Simulation summary

Sr3MgIn2 (space group P4/mmm) / r2SCAN / bulk resistivity times mean free path along the axis where the product is largest 18.1 ×10⁻¹⁶ Ω m²